Calculated properties

Task: estimate the RPBE result for a single Ta adatom at a close-packed step of Nb(110) (remark: the slab's magnetism may be an artefact).
Answer: adatom energy at the step bottom relative to the terrace -1.256 eV

Task: estimate the DD-r2SCAN result for Tc on Mg's site in MgO (Fm-3m) (net spin 3 μB at charge +2 and 2 μB at charge +1) (remark: the carrier changes its orbital on the way; from an extrapolated curve; such barriers missed their lab check, and real ones can be far lower).
Answer: classical electron-capture energy barrier from the crossing of the configuration-coordinate curves, initial charge +2 2.35 eV

Q: What does r2SCAN+rVV10 give for an MFM capacitor at 0 V (ferroelectric: tetragonal P4mm PbZr₀.₅Ti₀.₅O₃ (001), both electrodes: Ni (001)) (16 cation planes thick, ending in (Zr,Ti)O2 below and PbO above, ordered alloy, fcc Ni strained to fit the film, single domain, polarized away from the top interface, at the interface that the polarization points toward) (remark: not checked against measurements; an interface reacted)?
A: The areal density of Ti(film)–Ni(electrode) contacts is 12.6 per nm², the minimum d(Ti–Ni) across the interface (film Ti, electrode Ni) is 2.59 angstrom and the interatomic distance averaged over Ti(film)···Ni(electrode) contacts is 2.59 angstrom.

Task: estimate the ωB97M-V//r2SCAN+rVV10 with a CCSD(T) cluster correction result for the etch step (*O)2Si(OH)2 + HF(g) + NH3(g) → (*O)2SiF(OH) + H2O(g) + NH3(g) (HF replacing OH, with NH3 as the proton's relay) on α-quartz SiO₂(0001) with a geminal silanol density of 9.7 × 10^14 OH/cm² (cell area 1.44 nm²) (remark: r2SCAN+rVV10 missed its lab check on barriers; a barrierless path may exist; a higher saddle may lie on the way; the saddle covers only a later part of the step; the saddle may be that of another motion).
Answer: reaction barrier with respect to the adsorbed reactant 0.73 eV, transition state energy with respect to the separated reactants -0.33 eV and overall barrier height with desorption, max(Ej − Ei) for state j after state i 0.96 eV